{"compound": "Mo2Ru4CuAl", "space_group": "R-3m", "method": "MACE-MPA-0 (machine-learned potential)", "remark": "without LO-TO splitting", "highest zone-center phonon [cm⁻¹]": 321}
{"compound": "IrNi₅ intermetallic", "space_group": "Cmmm, #65", "method": "r2SCAN", "remark": "without LO-TO splitting", "highest zone-center phonon [cm⁻¹]": 275}
{"compound": "silver silicide (Ag₄Si)", "space_group": "I4̄2m, #121", "method": "r2SCAN", "remark": "without LO-TO splitting", "highest zone-center phonon [cm⁻¹]": 332}
{"compound": "sodium lithium bismuth iodide (NaLi₂BiI₆)", "space_group": "R3, #146", "method": "WC", "remark": "without LO-TO splitting", "highest zone-center phonon [cm⁻¹]": 254}